1. orthorhombic BeSiN2 (space group Pna21), Mo substituting for Si, 1 in 8: PET-OMat-S (machine-learned potential) substitution energy 4.79 eV
2. V6W5Mo (space group C2/m), Nb substituting for W (site 2 of 3), 1 in 10: DFT-HSE06 (remark: doubtful: it includes the strain energy of another functional's geometry) substitution energy 0.42 eV
3. CuLa3SiS7 (space group P63), substitutional Ga impurity at the Si site, on 1 of 4 sublattice sites: PET-OMat-S (machine-learned potential) substitution energy 0.70 eV
4. AuPt5 (space group P4/mmm), substitutional Al impurity at the Pt site (site 3 of 3), on 1 of 20 sublattice sites: DFT-PBEsol substitution energy -2.84 eV
5. Sc7Y (space group Fm-3m), substitutional La impurity at the Y site, on 1 of 4 sublattice sites: DFT (LDA) (remark: doubtful: it includes the strain energy of another functional's geometry) substitution energy 0.00 eV
6. SnAg2MgSe4 (space group I-4), substitutional Hg impurity at the Ag site (site 2 of 2), on 1 of 8 sublattice sites: DFT (LDA) (remark: doubtful: it includes the strain energy of another functional's geometry) substitution energy 0.35 eV
7. α-W2La2O9, substitutional As impurity at the W site (5-fold site), on 1 of 4 sublattice sites: DFT-HSE06 (remark: doubtful: two programs disagree under PBEsol) substitution energy 5.29 eV
8. enargite-type Cu3PS4, substitutional Sn impurity at the Cu site (site 1 of 2), on 1 of 12 sublattice sites: PBEsol+D3(BJ) (remark: doubtful: it includes the strain energy of another functional's geometry) substitution energy 1.67 eV
9. cinnabar HgTe, substitutional As impurity at the Hg site, on 1 of 12 sublattice sites: rev-vdW-DF2 (remark: doubtful: it includes the strain energy of another functional's geometry) substitution energy 0.72 eV
10. Al3In5As2Sb6 (space group Pm), substitutional Te impurity at the Sb site (site 1 of 6), on 1 of 12 sublattice sites: PET-OMat-S+D3(BJ) (machine-learned potential) substitution energy -0.29 eV
11. Y4SiAs2Se (space group I-4m2), substitutional S impurity at the As site (site 2 of 2), on 1 of 8 sublattice sites: DFT-PBEsol substitution energy -1.38 eV
12. In5Ti2 (space group P4/mbm), substitutional Hf impurity at the Ti site, on 1 of 8 sublattice sites: DFT-HSE06 substitution energy -0.06 eV
13. wurtzite ZnS (space group P63mc), substitutional Mo impurity at the Zn site, on 1 of 18 sublattice sites: DFT-PBEsol substitution energy 3.75 eV
14. epsilon-InSe (space group P-6m2), Cl substituting for Se (site 1 of 2), 1 in 16: rev-vdW-DF2 substitution energy 0.15 eV
15. Cu3PSe4 (space group Pmn21), Ga substituting for Cu (site 1 of 2), 1 in 12: DFT-PBEsol substitution energy 0.47 eV
16. CsCu3S2 (space group P-3m1), Cl substituting for S, 1 in 12: DFT-r2SCAN substitution energy 1.45 eV